Within r²SCAN, the hydrogen interstitial in GeN<sub>4</sub>Si<sub>2</sub> (Fd-3m) is found to have a Δμ<sub>tot</sub> of the cell upon incorporation of a single H atom of 1 Bohr magnetons.
Within r²SCAN, the hydrogen interstitial in BW (Pnma) is found to have a Δμ<sub>tot</sub> of the cell upon incorporation of a single H atom of 0.00 Bohr magnetons.
Within revTPSS, the hydrogen interstitial in Al<sub>3</sub>Cu<sub>2</sub>Ni (P-3m1) is found to have a Δμ<sub>tot</sub> of the cell upon incorporation of a single H atom of 0.00 Bohr magnetons.
The hydrogen interstitial in BiNb<sub>6</sub>Te (P4/nmm) was studied in r²SCAN, where its Δμ<sub>tot</sub> of the cell upon incorporation of a single H atom equals 0.00 Bohr magnetons.
Interstitial H in HfMo7N12 (Cm) was studied in r²SCAN, where its Δμ<sub>tot</sub> of the cell upon incorporation of a single H atom equals 0.00 Bohr magnetons.
The hydrogen interstitial in Mg<sub>5</sub>Sc (P-3m1) was studied in r²SCAN, where its Δμ<sub>tot</sub> of the cell upon incorporation of a single H atom equals 0.00 Bohr magnetons.
Within r²SCAN, the hydrogen interstitial in BBa<sub>8</sub>Pd<sub>15</sub> (R3m) is found to have a Δμ<sub>tot</sub> of the cell upon incorporation of a single H atom of 0.00 Bohr magnetons.
The hydrogen interstitial in Al<sub>7</sub>Ca<sub>5</sub>Cu<sub>16</sub>La (I4mm) was studied in BEEF-vdW, where its Δμ<sub>tot</sub> of the cell upon incorporation of a single H atom equals 0.00 Bohr magnetons.
Within r²SCAN, the hydrogen interstitial in LaNi<sub>4</sub>Rh (Cmmm) is found to have a Δμ<sub>tot</sub> of the cell upon incorporation of a single H atom of -0.44 Bohr magnetons and a total moment difference M<sub>tot</sub>(host) − M<sub>tot</sub>(host + one H atom) of 0.44 Bohr magnetons.
Within r²SCAN, interstitial H in Co2Be3 (R-3m) is found to have a Δμ<sub>tot</sub> of the cell upon incorporation of a single H atom of 0.69 Bohr magnetons.
Within r²SCAN, the hydrogen interstitial in C<sub>2</sub>TiW (R3m) is found to have a Δμ<sub>tot</sub> of the cell upon incorporation of a single H atom of 0.00 Bohr magnetons.
The hydrogen interstitial in Be<sub>8</sub>Cu<sub>2</sub>PtZn (R3m) was studied in r²SCAN, where its Δμ<sub>tot</sub> of the cell upon incorporation of a single H atom equals 0.00 Bohr magnetons.
Within r²SCAN, the hydrogen interstitial in FeHfSn (F-43m) is found to have a Δμ<sub>tot</sub> of the cell upon incorporation of a single H atom of -0.53 Bohr magnetons and a total moment difference M<sub>tot</sub>(host) − M<sub>tot</sub>(host + one H atom) of 0.53 Bohr magnetons.
The hydrogen interstitial in AuGaTe<sub>2</sub> (I-42d) was studied in r2SCAN+rVV10, where its Δμ<sub>tot</sub> of the cell upon incorporation of a single H atom equals 0.00 Bohr magnetons.
The hydrogen interstitial in Ru<sub>4</sub>Si<sub>3</sub>Zn (Im-3m) was studied in r²SCAN, where its Δμ<sub>tot</sub> of the cell upon incorporation of a single H atom equals 0.00 Bohr magnetons.
Within r²SCAN, the hydrogen interstitial in BeNi (Pm-3m) is found to have a Δμ<sub>tot</sub> of the cell upon incorporation of a single H atom of 0.00 Bohr magnetons.
Within r²SCAN, the hydrogen interstitial in NbRe (Pm-3m) is found to have a Δμ<sub>tot</sub> of the cell upon incorporation of a single H atom of 0.00 Bohr magnetons.
Interstitial H in ScMg3 (I-43m) was studied in r²SCAN, where its Δμ<sub>tot</sub> of the cell upon incorporation of a single H atom equals 0.00 Bohr magnetons.
Within r²SCAN, the hydrogen interstitial in CoNi<sub>3</sub>Si<sub>8</sub> (I4/mmm) is found to have a Δμ<sub>tot</sub> of the cell upon incorporation of a single H atom of 0.00 Bohr magnetons.
Within r²SCAN, the hydrogen interstitial in C<sub>4</sub>V<sub>3</sub>W (Pm-3m) is found to have a Δμ<sub>tot</sub> of the cell upon incorporation of a single H atom of 0.00 Bohr magnetons.
The hydrogen interstitial in GaNi<sub>2</sub>Si<sub>3</sub> (P4<sub>2</sub>/mcm) was studied in r²SCAN, where its Δμ<sub>tot</sub> of the cell upon incorporation of a single H atom equals 0.00 Bohr magnetons.
Within revTPSS, the hydrogen interstitial in AlB2-type B<sub>2</sub>V is found to have a Δμ<sub>tot</sub> of the cell upon incorporation of a single H atom of 0.00 Bohr magnetons.
The hydrogen interstitial in cubic GeMg<sub>2</sub> was studied in SCAN, where its Δμ<sub>tot</sub> of the cell upon incorporation of a single H atom equals 0.00 Bohr magnetons.
Within r²SCAN, the hydrogen interstitial in Ni<sub>6</sub>PtSb (Fm-3m) is found to have a Δμ<sub>tot</sub> of the cell upon incorporation of a single H atom of -2.24 Bohr magnetons and a total moment difference M<sub>tot</sub>(host) − M<sub>tot</sub>(host + one H atom) of 2.24 Bohr magnetons.
Within r²SCAN, the hydrogen interstitial in Al<sub>3</sub>CoNi<sub>2</sub>Si<sub>4</sub> (I4/mmm) is found to have a Δμ<sub>tot</sub> of the cell upon incorporation of a single H atom of 0.00 Bohr magnetons.
Interstitial H in CoRh2 (Immm) was studied in r²SCAN, where its Δμ<sub>tot</sub> of the cell upon incorporation of a single H atom equals -0.25 Bohr magnetons and its total moment difference M<sub>tot</sub>(host) − M<sub>tot</sub>(host + one H atom) equals 0.25 Bohr magnetons.
The hydrogen interstitial in BaGe<sub>3</sub>Ni<sub>5</sub> (Cmcm) was studied in r²SCAN, where its Δμ<sub>tot</sub> of the cell upon incorporation of a single H atom equals 0.00 Bohr magnetons.
Within r²SCAN, the hydrogen interstitial in MnP-type IrSi is found to have a Δμ<sub>tot</sub> of the cell upon incorporation of a single H atom of 0.00 Bohr magnetons.
Within r²SCAN, the hydrogen interstitial in GeIrTa (Pnma) is found to have a Δμ<sub>tot</sub> of the cell upon incorporation of a single H atom of 0.00 Bohr magnetons.
Within r²SCAN, interstitial H in FeCo5Si2 (P4/mmm) is found to have a Δμ<sub>tot</sub> of the cell upon incorporation of a single H atom of -0.39 Bohr magnetons.
The hydrogen interstitial in CoNi<sub>3</sub>P<sub>2</sub>Si<sub>6</sub> (R-3m) was studied in r²SCAN, where its Δμ<sub>tot</sub> of the cell upon incorporation of a single H atom equals 0.00 Bohr magnetons.
The hydrogen interstitial in Ga<sub>2</sub>Ir<sub>3</sub>Zn (P-3m1) was studied in revTPSS, where its Δμ<sub>tot</sub> of the cell upon incorporation of a single H atom equals 0.00 Bohr magnetons.